{"formula": "Al2CoF9", "sg": "P-3m1, no. 164", "xc": "MVS", "average DOS within approximately ±0.4 eV of the Fermi level [states/eV per atom]": 0.283, "spin polarisation near the Fermi level [%]": -100, "highest spin moment of any atom [Bohr magnetons]": 3.378}
{"formula": "Ta2Te3", "sg": "P21/m, no. 11", "case": "two-dimensional (2D) nanosheet, 1L nanosheet", "xc": "r2SCAN+D3(BJ)", "remark": "doubtful", "average DOS within approximately ±0.2 eV of the Fermi level [states/eV per atom]": 0.230}
{"formula": "AlInN6Sc4", "sg": "Cmmm, no. 65", "xc": "MS2", "remark": "doubtful: it includes the strain energy of another functional's geometry", "E_form [eV atom⁻¹]": -1.47}
{"formula": "NbSnTi2", "sg": "Fm-3m, no. 225", "case": "Al_Sn, 1 out of 8", "xc": "r2SCAN", "ΔE_sub [eV]": 0.12}
{"formula": "TaAlCoCu3", "sg": "R3m", "xc": "RPA@r2SCAN", "remark": "doubtful: the cell and its end members may not have kept one structure", "formation energy referenced to the F-43m phases of TaAlCo4 and TaAlCu4 [meV/atom]": -32.55}
{"formula": "Ti6C2N", "sg": "P42/mnm", "case": "(101) surface, 8.7 Å film", "xc": "LDA", "remark": "doubtful: it includes the strain energy of another functional's geometry", "E_surf [J/m^2]": 3.20}
{"formula": "Ba3PtSr2", "case": "(100) surface slab, about 9 Å thick, orientation given in the ordered crystal's axes, with rubidium in place of the outermost barium", "xc": "PBEsol", "average distance from each atom to its closest neighbor [angstrom]": 3.401, "distance between the outermost atomic planes [angstrom]": 7.747, "first-neighbor distance from a substitutional site to the film's host atoms [angstrom]": 3.236}
{"formula": "Au19Cu14Pt2", "sg": "R-3, no. 148", "case": "two widely spaced dopants", "xc": "r2SCAN", "minimum distance between the two platinum atoms [angstrom]": 4.997}
{"formula": "cobalt monosilicide", "sg": "P21/c, no. 14", "case": "(010) facet, slab thickness = 8.7 Å", "xc": "PBEsol", "average DOS within approximately ±0.2 eV of the Fermi level [states/eV per atom]": 0.556}
{"formula": "Al3AsN2", "sg": "P3m1, no. 156", "case": "V_Al^0 (site 6 of 6), vs. pure elements, 36 atoms/cell", "xc": "HSE06", "remark": "doubtful: it includes the strain energy of another functional's geometry", "E_f [eV]": 2.31}
{"formula": "Cl6Fr2Ni", "sg": "Fm-3m, no. 225", "xc": "r2SCAN+rVV10", "remark": "doubtful", "orientationally averaged effective hole mass (harmonic average) [m₀]": 2.763}
{"formula": "Hf6Sb2V", "sg": "P31m, no. 157", "case": "v_Sb^0, vs. pure elements, 27 atoms/cell", "xc": "r2SCAN", "E_f [eV]": 3.89}